We ran AM05 on Au2Cu (P-3m1) (-0.75% biaxial strain in the (0001) plane) and found that its theoretical band gap is 0.00 eV.
We ran HSE06 hybrid DFT on GeSi7 (Amm2) and found that its theoretical band gap is 1.09 eV.
When ordered Mg0.375Zn0.625S0.5Se0.5 (Pm, no. 6) (under uniaxial strain of +0.75% in the [010] direction) is calculated with PBE+D3, the theoretical band gap is 1.90 eV.
When NiZr6Te2 (P-62m, no. 189) ((0001) biaxial strain, ε = +3.6%) is calculated with LAK, the theoretical band gap is 0.00 eV.
We ran HSE06 hybrid DFT on BaHI (P4/nmm, no. 129) and found that its theoretical band gap is 3.83 eV.
When rock-salt NaCl (Fm-3m) (on the lattice of AgCl) is calculated with HSE06 hybrid DFT, the theoretical band gap is 6.82 eV. Measurements on unstrained NaCl (Fm-3m) find a band gap of 9.1 eV.
We ran PBE0@PBE on paraguanajuatite (Bi2Se3) and found that its theoretical band gap is 0.97 eV. In experiments on it, the band gap is 0.27 eV (tetradymite, 298 K).
We ran PBEsol+D3(BJ) on InB2N2Sb (P3m1, no. 156) and found that its theoretical band gap is 0.00 eV.
We ran GW (G0W0@PBE) on B3 ZnO and found that its theoretical band gap is 1.70 eV. As measured, it has a band gap of 3.27 eV (zinc blende).
When VInP2Br2 (P-6m2, no. 187) ((0001) biaxial strain, ε = -0.5%) is calculated with SCAN, the theoretical band gap is 0.00 eV.
We ran GLLB-SC on Al2Cu2SbPCl2 (C2, no. 5) ((100) biaxial strain, ε = +1.6%) and found that its theoretical band gap is 2.74 eV.
We ran HSE06@PBE on CdLi2SiO4 (C2/m, no. 12) ((001) biaxial strain, ε = -1.2%) and found that its theoretical band gap is 3.90 eV.
We ran LAK on ordered W0.5Mo0.5S3 (P4/mmm, no. 123) and found that its theoretical band gap is 0.00 eV.
We ran HSE06 hybrid DFT on tetragonal TiBaO3 (P4mm, no. 99) and found that its theoretical band gap is 3.26 eV. As measured, TiBaO3 (P4mm) has a band gap of 3.3 eV (perovskite, approximate).
When ordered W0.5Mo0.5Te2 (P-6m2, no. 187) is calculated with rev-vdW-DF2, the theoretical band gap is 0.74 eV.
We ran HSE06 hybrid DFT on HfTiO4 (P-4m2) and found that its theoretical band gap is 3.89 eV. As measured, HfTiO4 (orthorhombic, Pbcn) has an optical gap of 3.42 eV (film, annealed, indirect allowed transition, XPS Hf:Ti 0.38:0.62, optical absorption).